DFT results

formula & symmetry & method & highest mode slope [cm-1/GPa] & highest mode Gruneisen parameter & least Gruneisen parameter of modes from 50 cm-1 & bulk modulus [GPa] \\
\hline
Ba3In4O9 & R32 & r²SCAN & 9.8 & 1.75 & 0.7 & 121 \\